Calculated properties

* amorphous indium-zinc oxide (5:1 In:Zn), In atom (bonded to 5 O; 3.83 Å from the defect) at an O vacancy (charge 0; the missing O was bonded to 1 In and 2 Zn; nearest metals Zn at 1.6 Å, Zn at 1.6 Å, In at 1.8 Å, In at 3.1 Å and In at 3.6 Å): r2SCAN (remark: such values missed their lab check, which had only other elements; a learned potential made the glass; the sign means little, as η is near 1) C_Q(¹¹⁵In) 150 MHz, η (EFG) 0.92